Simulation summary

Ta2VP3 (P-6); vdW-DF-cx; elastic stiffness c33 278.2 GPa; elastic stiffness c44 72.75 GPa
Ti2TaNbRu4 (P4/mmm), +1% uniaxial strain along [110]; PET-OMAD-S (machine-learned potential); ΔE vs. the undeformed cell 0.617 meV per atom; tension-positive uniaxial stress 1.374 GPa
Cs2ClI (R-3m); LDA; calculated minimum direct band gap 3.842 eV
NbWAl10 (P312), ε_biax = +0.75% in the (0001) plane; PBEsol; ΔE vs. the undeformed cell 1.433 meV per atom; average in-plane stress (tensile positive) 1.855 GPa